Computed values

Formula & Space group & Case & Theory & Remark & Result \\
\hline
o-Zr3N4 & - & oxygen-on-nitrogen substitution, site 4c at 0.01 0.25 0.77, in equilibrium with the phases into which the crystal would decompose & r2SCAN with HSE06 band edges & further charges may be stable & formation energy with the Fermi level at midgap -0.44 eV \\
TaMnB4 & P6/mmm & - & r2SCAN+SOC & - & orbital magnetic moment of manganese with spins along c 0.028 μB; Mn orbital magnetic moment (spin quantization axis along a) 0.004 μB \\
orthorhombic Li2FeBr4 & Cmmm & - & r2SCAN+U shifted to the HSE06 gap & - & direct optical absorption onset E_onset at 1 μm⁻¹ 3.92 eV; calculated absorption edge offset above E_g 0.05 eV; direct optical absorption onset E_onset at 10 μm⁻¹ 4.78 eV; theoretical maximum power conversion efficiency of a 0.5 μm thick solar cell from direct absorption 0.1 % \\
tetragonal HoIrSi3 & I4mm & 193Ir Mössbauer resonance & r2SCAN meta-GGA & - & QS(Ir) -1.46 mm/s; Ir-site V_zz -9.50 ×10²¹ V/m²; Ir-site field-gradient asymmetry parameter 0.00 \\
tetragonal Ba2Ca2As2O & I4/mmm & free holes & HSE06+SOC & - & Seebeck coefficient S at T = 300 K and doping concentration 1e+21 cm⁻³ 22 μV/K \\
orthorhombic HfRhIrCu & Pmmm & 193Ir Mössbauer resonance & r2SCAN meta-GGA & - & QS(Ir) -2.15 mm/s; Ir-site V_zz -12.8 ×10²¹ V/m²; Ir-site field-gradient asymmetry parameter 0.73 \\
monoclinic TeSeO4 & Cc & niobium-on-tellurium substitution & r2SCAN with HSE06 band edges & - & (1+/3-) defect level above the top of the valence band 2.64 eV; (1+/3-) defect level below the bottom of the conduction band 1.55 eV \\
monoclinic GeNbSe4 & P2_1 & - & r2SCAN+rVV10 shifted to the HSE06 gap & - & calculated absorption edge offset above E_g 0.13 eV; direct optical absorption onset E_onset at 10 μm⁻¹ 1.69 eV; α_direct at λ = 589 nm 8.8 per μm; theoretical maximum power conversion efficiency of a 0.5 μm thick solar cell from direct absorption 29.5 % \\
monoclinic Rb6I2Cl3 & C2/m & - & r2SCAN+rVV10 & - & Rb 4p electron count per atom (filled states) 6.0; VBM-referenced center of mass of the occupied Rb 4p partial DOS -13.18 eV; I 5p electron count per atom (filled states) 5.7; VBM-referenced center of mass of the occupied I 5p partial DOS -4.24 eV; Cl 3p electron count per atom (filled states) 5.8; VBM-referenced center of mass of the occupied Cl 3p partial DOS -5.21 eV \\
tetragonal Ba5Sb2O2 & P4/mmm & - & HSE06+SOC & - & intrinsic a-axis conductivity normalised by the relaxation time τ at 300 K 1.4e-06 ×10¹⁸ per Ω m s; undoped electrical conductivity over relaxation time along the c axis at 300 K 1.7e-06 ×10¹⁸ per Ω m s \\
tetragonal Rb4PuO5 & I4/m & - & r2SCAN meta-GGA & - & spontaneous magnetization 0.10 T \\
Cmce P(010)/Im-3 IrSb3(110) heterostructure & - & - & r2SCAN+rVV10 with HSE06 band edges & - & valence-band edge of P above that of IrSb3 -0.17 eV; conduction-band edge of P above that of IrSb3 -0.47 eV \\
R-3m GeSb2Te4(0001) on C2/m Lu2Si2O7(010) & - & - & r2SCAN+rVV10 with HSE06 band edges & this method missed its lab check & conduction-band edge of GeSb2Te4 above that of Lu2Si2O7 -4.30 eV \\
beta-Ga2O3 & C2/m & gallium self-interstitial, in the growth that favours it most & r2SCAN with HSE06 band edges & - & formation energy with the Fermi level at midgap 0.30 eV \\
orthorhombic TbOsB2 & Pnma & 189Os Mössbauer resonance & r2SCAN meta-GGA & - & Mössbauer quadrupole coupling of osmium 11.65 mm/s; Os-site V_zz 16.4 ×10²¹ V/m²; Os-site field-gradient asymmetry parameter 0.75 \\
rhombohedral Mg4Se3S & R3m & - & r2SCAN+rVV10 & - & per-axis rms displacement of Mg atoms from equilibrium at 0 K 0.060 Å; per-axis rms displacement of Se atoms from equilibrium at 0 K 0.047 Å; per-axis rms displacement of S atoms from equilibrium at 0 K 0.055 Å \\
orthorhombic FeNi & Pmmn & - & r2SCAN+SOC & - & Fe orbital magnetic moment (spin quantization axis along a) 0.044 μB; orbital magnetic moment of iron with spins along c 0.050 μB \\
tetragonal Mn2FeIr9 & P4/mmm & - & r2SCAN+SOC & - & magnetic anisotropy constant K -7.91 MJ/m³; anisotropy energy E_ani -2.7 meV per magnetic atom \\
rhombohedral HgIn4As4Se & R3m & manganese-on-indium substitution, site 3a at 0 0 0.6, in the growth that favours it most & r2SCAN+rVV10 with HSE06 band edges & - & formation energy (charge 0, Fermi level at VBM) 1.25 eV; formation energy (charge -1, Fermi level at VBM) 1.33 eV \\
orthorhombic TiPd2Pt & Cmcm & - & r2SCAN meta-GGA & - & Pt-site V_zz 14.2 ×10²¹ V/m²; Pt-site field-gradient asymmetry parameter 0.04 \\
P6_3/mmc WS2(0001)/P3_121 GeO2(10-10) stack & - & - & r2SCAN+rVV10 & - & work of separation 0.26 J/m²; minimum atom–atom distance between film and substrate 3.13 Å; potential step due to the interface dipole -0.07 eV \\
cubic Ba2GaNbO6 & Fm-3m & oxygen vacancy, in the growth that favours it most & r2SCAN with HSE06 band edges & - & formation energy with the Fermi level at midgap 0.03 eV \\
zinc-blende BeO & - & - & r2SCAN meta-GGA & - & Kurtz–Perry effective second-harmonic generation coefficient d_KP 0.18 pm/V; d_max for E(2ω) ∥ E(ω) 0.24 pm/V; Miller δ 0.023 pm/V \\
B2 CsAu & - & - & HSE06+SOC & - & intrinsic S at 600 K 55 μV/K \\